Computed values

| Crystal | System | Functional | Remark | Result |
|---|---|---|---|---|
| otherwise passivated Si(001)-(2×1):Cl surface | reaction CH3* + H* → CH4(g) (recombinative desorption) at the two atoms of one dimer (Si-CH3 and Si-H), calculated in a cell of 2.36 square nanometers | transition-state theory on HSE06-D3(BJ)//r²SCAN+rVV10 with a ωB97M-V cluster correction | r2SCAN+rVV10 missed its lab check on barriers; the reference surface relaxed to a lower form | log₁₀(k/s⁻¹) for barrier crossing at 400 °C -8.7; log₁₀(k/s⁻¹) for barrier crossing at 600 °C -3.5; log₁₀(k/s⁻¹) for barrier crossing at 800 °C -0.2; log₁₀(k/s⁻¹) for barrier crossing at 1000 °C 2.0 |
| Cl-covered Si(001)-(2×1) with rebonded SB step edges, apart from the reacting sites | reaction CH3* + H* → CH4(g) (recombinative desorption) at two neighbouring rebonded atoms at a step's foot (Ge-CH3 and Ge-H), cell cross-section 4.73 nm² parallel to the surface | transition-state theory on HSE06-D3(BJ)//r²SCAN+rVV10 with a ωB97M-V cluster correction | r2SCAN+rVV10 missed its lab check on barriers; a state with two lone dangling bonds may have a lower, spin-polarized form | log10 of the rate constant in s⁻¹ at 400 °C -7.1; log10 of the rate constant in s⁻¹ at 600 °C -2.4; log10 of the rate constant in s⁻¹ at 800 °C 0.5; log10 of the rate constant in s⁻¹ at 1000 °C 2.5 |
| α-cristobalite SiO2(101) with 4.9 Cl per nm² | etch step (*O)3SiCl + HF(g) + HF(g) → (*O)3SiF + HCl(g) + HF(g) (HF replacing Cl, with a second HF as the proton's relay), 1.63 nm² cell | transition-state theory on HSE06-D3(BJ)//r²SCAN+rVV10 with a CCSD(T) cluster correction | r2SCAN+rVV10 missed its lab check on barriers | log10(k/s⁻¹) for barrier crossing from the adsorbed state at 25 °C -10.6; log10(k/s⁻¹) for barrier crossing from the adsorbed state at 250 °C -1.4; log10(k/s⁻¹) for barrier crossing from the adsorbed state at 600 °C 3.4 |